Computed values

Within r2SCAN+rVV10, the reaction Si-CH3 + H2O → Si-OH + CH4 of one molecule with one Si-CH3 bond in methyl-terminated OSG (SiCOH) with Me/Si ≈ 0.67 (Si27C18O45H54 cell) (scissile bond of 1.84 Å chosen to give a low-energy product, attacked Si center bearing 3 O and 1 C, departing C bearing 3 H and 1 Si, angled 107°, 112° and 113° from that bond) (remark: this method missed its lab check on reaction energies; the glass is a bond-switching model) is found to have a change in Gibbs free energy for reaction plus byproduct release to the gas at 1 bar per gaseous species and 25 °C of -1.31 eV, a change in Gibbs free energy for reaction plus byproduct release to the gas at 1 bar per gaseous species and 400 °C of -1.27 eV and a change in Gibbs free energy for reaction plus byproduct release to the gas at 1 bar per gaseous species and 900 °C of -1.19 eV. Within r2SCAN+rVV10, the reaction Si-N + NH3 → Si-NH2 + H-N of one molecule with one Si-N bond in hydrogenated amorphous SiCN with 39 atomic percent hydrogen (simulated as Si36N22C28H54) (Si bonded to 2 N and 2 C is attacked and N bonded to 1 H and 2 Si leaves, its remaining bonds at 116° and 118° to the one 1.77 Å bond chosen for a low TS) (remark: this method missed its lab check on reaction energies; the glass is a bond-switching model) is found to have a ΔG_rxn (25 °C, each gas at 1 bar) of 0.28 eV, a ΔG_rxn (400 °C, each gas at 1 bar) of 0.87 eV and a ΔG_rxn (900 °C, each gas at 1 bar) of 1.62 eV.